Computed values

NiHg in Pm3̄m, compare: mixture
functional: LDA against the same mixture
ΔE_LDA vs. competing-phase mixture: 124 meV/atom